Simulation summary

tetradymite-type Bi₂Se₂Te, 2D sheet, 2L / LDA (VWN) / harmonic mean of the directional hole effective masses: 0.276 mₑ